| compound | case | functional | remark | result |
|---|---|---|---|---|
| bare Ge(111), with adatoms and rest atoms (2×2) | etch step SF4(g) → F (on 1 Ge) + SF3 (on 1 Ge) (SF4 breaking its S-F bond), 1.66 nm² cell | r²SCAN+rVV10 | not checked against measurements | reactant adsorption energy (negative if bound) -0.47 eV; product energy minus the sum of the isolated reactant energies -2.27 eV |
| α-cristobalite SiO2(101) with 4.9 single silanols per nm² | etch step (*NH)SiF(CH3)2 + HF(g) → *NH2 + SiF2(CH3)2(g) (HF breaking the last Si-N back bond), 1.63 nm² cell | HSE06-D3(BJ)//r²SCAN+rVV10 with a CCSD(T) cluster correction | not checked against measurements | reactant adsorption energy (negative if bound) -0.28 eV; relative energy of the separated products (separated reactants = 0) -0.50 eV; ΔE (separated reactants → adsorbed products) -0.96 eV; desorption energy E_des of the volatile product 0.46 eV |
| Si(110) surface with each topmost Si atom bonded to one F atom | etch step F2(g) → F (on the site's own Si and its neighbour Si) + F (on the site's own Si), with the surface's Si-Si (the named bond) parted (the first reaction of F2 near the Si-Si chain bond of (*Si)(*SiF)SiF2; once the site has reacted with 1 F2), 1.25 nm² cell | rev-vdW-DF2//r²SCAN+rVV10 | not checked against measurements | reactant adsorption energy (negative if bound) -0.12 eV; product energy minus the sum of the isolated reactant energies -6.69 eV |
| diamond(100)-(2×1) with each dimer atom capped by one H | etch step (*C)2(*CH)CH + HCl(g) → (*C)2(*CH)CCl + H2(g) (HCl replacing H), 1.01 nm² cell | HSE06-D3(BJ)//r²SCAN+rVV10 with a CCSD(T) cluster correction | not checked against measurements | reactant adsorption energy (negative if bound) -0.14 eV; relative energy of the separated products (separated reactants = 0) 0.63 eV; ΔE (separated reactants → adsorbed products) 0.57 eV; desorption energy E_des of the volatile product 0.06 eV |
| F/NH-terminated β-Si3N4(0001) (6.0 F/nm², 6.0 NH/nm²) | etch step (*N)SiF3 + HCl(g) → *NH + SiClF3(g) (HCl breaking the last Si-N back bond; once the site has reacted with 2 HF), 1.50 nm² cell | r²SCAN+rVV10 | not checked against measurements | reactant adsorption energy (negative if bound) -0.30 eV; relative energy of the separated products (separated reactants = 0) -0.22 eV; ΔE (separated reactants → adsorbed products) -0.56 eV; desorption energy E_des of the volatile product 0.34 eV |
| (110)-oriented MgF2 surface | ligand transfer F* + AlCl2(CH3) → Cl* + AlFCl(CH3), which hands Cl to a top Mg atom (originally bonded to 5 F), 1.58 nm² cell | RPBE//r²SCAN+rVV10 | not checked against measurements | adsorption energy before reaction (negative if bound) -0.80 eV |
| (0001)-oriented LaF3 surface | ligand transfer F* + HCOOH → HCOO* + HF, which hands HCOO to a top La atom (originally bonded to 9 F), 1.33 nm² cell | r²SCAN+rVV10 | not checked against measurements | adsorption energy before reaction (negative if bound) -1.02 eV; ΔE_r from isolated reactants to desorbed products 0.00 eV; ΔE_rxn (separated reactants → adsorbed products, before desorption) -0.96 eV; ΔE_des of the gaseous product 0.96 eV |
| (0001)-oriented α-Al2O3 with a hydroxylated surface, 15.3 bridge-bonded OH per nm² | reaction O-H* + Ir(acac)3 → O-Ir(acac)2* + Hacac (first ligand exchange), 1.37 nm² cell | rev-vdW-DF2//r²SCAN+rVV10 | not checked against measurements; a bond of the adsorbed molecule has already changed; a structure isn't fully relaxed | adsorption energy before reaction (negative if bound) -0.75 eV |
| clean GaAs(001) beta2(2x4) | reaction Zn(C2H5)2(g) → ZnC2H5* + C2H5* (dissociative adsorption; ZnC2H5 goes to the As atom and C2H5 to the Ga atom) at a threefold atom at the trench's edge and the dimer atom that it bears (bare Ga and bare As), 2.55 nm² cell | r²SCAN+rVV10 | not checked against measurements | adsorption energy before reaction (negative if bound) -1.07 eV; reaction energy with the separated reactants as the zero of energy, to the product -1.59 eV |
| a-Si2N2O slab carrying 1.7 NH2, 3.4 OH and 3.4 NH per nm² of surface | etch step (*NH)2(*O)Si(OH) + H2O(g) → (*NH)(*O)Si(OH)2 + *NH2 (H2O breaking the Si-N back bond, with a neighbouring group of the surface as the proton's relay), at the Si that starts bonded to O at 1.62, O at 1.66, N at 1.70 and N at 1.73 Å, whose 1.73 Å bond breaks, 1.18 nm² cell | RPBE//r²SCAN+rVV10 | not checked against measurements; one patch of a glass that a learned potential made; one site of one small amorphous model; the surface is metastable, as it has a lower form | reactant adsorption energy (negative if bound) -0.28 eV; net energy change from non-interacting reactants to product at the preferred site among those tested -0.27 eV |
| hydroxylated wz-ZnO ((10-10)) with surface densities of 3.0 terminal OH, 3.0 bridging OH and 3.0 H2O per nm² | reaction O-H* + BCl3 → O-BCl2* + HCl (first ligand exchange), 1.34 nm² cell | r²SCAN+rVV10 | not checked against measurements; other bonds change too | adsorption energy before reaction (negative if bound) -1.92 eV; reaction energy after desorption of the gaseous product, relative to the separated reactants -0.77 eV |
| H/GaN(000-1) | reaction AlCH3(g) + H* → AlH(CH3)* (insertion in a surface bond) at a surface N atom, H on three top atoms in four, 1.05 nm² cell | rev-vdW-DF2//r²SCAN+rVV10 | not checked against measurements | adsorption energy before reaction (negative if bound) -1.56 eV; reaction energy with the separated reactants as the zero of energy, to the product -2.65 eV |
| clean rutile GeO2(110) surface | etch step *GeF3 + HF(g) → *GeF3-F + H (on 1 O) (HF splitting its H-F bond; once the site has reacted with 3 HF), 1.07 nm² cell | HSE06-D3(BJ)//r²SCAN+rVV10 | not checked against measurements; sensitive to the slab's thickness | reactant adsorption energy (negative if bound) -0.47 eV; product energy minus the sum of the isolated reactant energies -1.12 eV |
| clean GaSb(110) | reaction SiH4(g) → SiH3* + H* (dissociative adsorption; SiH3 goes to the Ga atom and H to the Sb atom) at two bonded surface atoms (bare Ga and bare Sb), 1.58 nm² cell | HSE06-D3(BJ)//r²SCAN+rVV10 | not checked against measurements | adsorption energy before reaction (negative if bound) -0.45 eV; reaction energy with the separated reactants as the zero of energy, to the product 0.05 eV; product energy referenced to the separated reactants, at the energetically preferred site found -0.67 eV |
| bare Si0.5Ge0.5(100) in the p(2×2) buckled-dimer reconstruction | etch step CH3F(g) → CH3 (on 1 Ge) + F (on 1 Si) (CH3F breaking its C-F bond), 1.22 nm² cell | RPBE//r²SCAN+rVV10 | not checked against measurements; one random arrangement of the alloy | reactant adsorption energy (negative if bound) 0.17 eV; product energy minus the sum of the isolated reactant energies -2.40 eV |
| hydroxylated bixbyite In2O3(111) (3.4 bridging OH nm⁻²) | reaction O-In(acac)2* + H2O → O-In(OH)(acac)* + Hacac (co-reactant's ligand exchange; following O-H* + In(acac)3 → O-In(acac)2* + Hacac; the grafted In is bonded to one O and one OH of the surface), 1.78 nm² cell | RPBE//r²SCAN+rVV10 | not checked against measurements | adsorption energy before reaction (negative if bound) -0.53 eV; reaction energy after desorption of the gaseous product, relative to the separated reactants 0.29 eV; best-site reaction energy including product desorption, from separated reactants to separated products (best of the sites found) 0.26 eV; ΔE_rxn from the separated reactants to the adsorbed products, prior to desorption 0.30 eV; energy of desorption of the gaseous product -0.01 eV |
| (111)-oriented BaF2 surface | ligand transfer F* + BCl3 → Cl* + BFCl2, which hands Cl to a top Ba atom (originally bonded to 7 F), 1.48 nm² cell | r²SCAN+rVV10 | not checked against measurements | adsorption energy before reaction (negative if bound) -1.71 eV; ΔE_r from isolated reactants to desorbed products -0.90 eV; ΔE_rxn (separated reactants → adsorbed products, before desorption) -1.26 eV; ΔE_des of the gaseous product 0.36 eV |
| pristine Cu(111) surface | reaction CCTBA → CO* + C11H10Co2O5* (dissociative adsorption), 0.88 nm² cell | rev-vdW-DF2//r²SCAN+rVV10 | not checked against measurements; a bond of the adsorbed molecule has already changed | adsorption energy before reaction (negative if bound) -0.60 eV |
| zinc-blende ZnS(110), with one H2S for each top Zn, a third of them split into SH and H | reaction S-H* + ZnEt2 → S-ZnEt* + C2H6 (first ligand exchange), 1.22 nm² cell | rev-vdW-DF2//r²SCAN+rVV10 | not checked against measurements; the reference surface relaxed to a lower form | adsorption energy before reaction (negative if bound) -0.58 eV; reaction energy after desorption of the gaseous product, relative to the separated reactants -1.91 eV; best-site reaction energy including product desorption, from separated reactants to separated products (best of the sites found) -2.28 eV; ΔE_rxn from the separated reactants to the adsorbed products, prior to desorption -2.16 eV; energy of desorption of the gaseous product 0.25 eV |
| clean GaP(110) | reaction Te(C2H5)2(g) → TeC2H5* + C2H5* (dissociative adsorption; TeC2H5 goes to the Ga atom and C2H5 to the P atom) at two bonded surface atoms (bare Ga and bare P), 1.25 nm² cell | RPBE//r²SCAN+rVV10 | not checked against measurements | reactant adsorption energy (negative if bound) -0.36 eV; E_rxn of the product vs. separated reactants -0.56 eV |
| LiF(100) | ligand transfer F* + Al(C2H5)3 → C2H5* + AlF(C2H5)2, which hands C2H5 to a top Li atom (originally bonded to 5 F), 1.18 nm² cell | rev-vdW-DF2//r²SCAN+rVV10 | not checked against measurements | adsorption energy before reaction (negative if bound) -0.98 eV; ΔE_r from isolated reactants to desorbed products 1.61 eV; ΔE_rxn (separated reactants → adsorbed products, before desorption) 0.94 eV; ΔE_des of the gaseous product 0.67 eV |